DFT results

TM gives neutral V_Ga (site 2 of 4) in Ga4Al2P3Sb3 in P3m1, trigonal (36-site supercell, all Δμ = 0 relative to the elemental phases) (remark: doubtful: it includes the strain energy of another functional's geometry) a formation energy E_f of 1.61 eV.
EAM (force field) gives AgAl(001) in Pmmn, orthorhombic (film thickness 18.9 Å) a surface energy γ of 1.20 J/m2.
DFT-PBEsol gives Cd_Al (site 2 of 2) in GaAl3N4 in P-4m2, tetragonal (on 1 of 24 sublattice sites) a total magnetic moment per cell of 1 Bohr magnetons and a highest spin moment of any atom of 0.146 Bohr magnetons.
DFT-PBEsol predicts that Pb_Si in SrPt2CuSi2 in P-3m1, trigonal (on 1 of 8 sublattice sites) (remark: doubtful: it relaxed to a cell whose proportions differ from the given one's by over 8%) has a D(E) averaged from about 0.4 eV below to about 0.4 eV above E_F of 0.350 states/eV per atom.
r2SCAN+SOC gives Nb_Hf in HfTi4C2N3 in I4mm, tetragonal (on 1 of 5 sublattice sites) a substitution energy of 1.32 eV.
MACE-MPA-0 (machine-learned potential) gives Au3GaSn(001) in P21/m, monoclinic (film thickness 8.6 Å) a surface energy γ of 0.56 J/m2.
DFT-HSE06 predicts that LaZr8(001) in I4/mmm, tetragonal (film thickness 9.0 Å) (remark: doubtful: it includes the strain energy of another functional's geometry) has a surface energy γ of 1.33 J/m2.
HISS predicts that Ga4AlSb5(100) in I-4, tetragonal (film thickness 14.5 Å) has a theoretical lowest direct band-gap energy E_dir of 1.259 eV. Measurements on Al0.2Ga0.8Sb (alloy, F-43m) find a band gap of 0.94 eV (300 K, cast ingot, p-type 8.6e17 to 2.8e18 cm-3, optical).